DFT results

a free-standing (11-20) film of 10 cation layers cut from wurtzite (P63mc) AlN, with 3 H2O taken up on each face per 27 Å² cell by r2SCAN on r2SCAN+rVV10 geometries (remark: not checked against measurements) → E$_{rel}$ (refs. bulk P63mc WZ and free H$_2$O, 0 K) -408.2 meV per cation